Calculated properties

SrCu2Sb2 (strontium copper antimonide) [No. 129], (100)-oriented surface, 6.8 Å thick film
functional: r2SCAN
work function Φ: 4.14 eV